Simulation summary

Formula & Case & Functional & Cp(centroid)–Mn–P [°] \\
\hline
gaseous MnCp(CO)2(PF3)⁻ & doublet, anion of: dicarbonyl(cyclopentadienyl)(trifluorophosphine)manganese & ωB97X-D3(BJ) & 119 \\